DFT results

Calculations on the point defect Cl_O (site 2 of 2) in LiO (space group P-62m, hexagonal) (on 1 of 18 sublattice sites) with MS2 yield a net spin magnetic moment per cell of 1 μ_B and a maximum local spin moment of 0.081 μ_B. Calculations on the neutral point defect Vac_Cs in VCsBr3 (space group P63/mmc, hexagonal) (30-atom host supercell) with DFT-PBE (remark: not the ground state) yield a net spin magnetic moment per cell of 17 μ_B and a maximum local spin moment of 2.750 μ_B. With PBE0, we obtain for Ti substituting for Sb (next to 3 Se and 3 Te) in Sb2SeTe2 (space group R3m) (1 in 14) a net spin magnetic moment per cell of 0.998 μ_B and a maximum local spin moment of 0.918 μ_B. With LAK, we obtain for P substituting for S (next to 3 Sn) in ZrSn3S8 (space group R-3m) (1 in 16) a net spin magnetic moment per cell of 1 μ_B and a maximum local spin moment of 0.296 μ_B.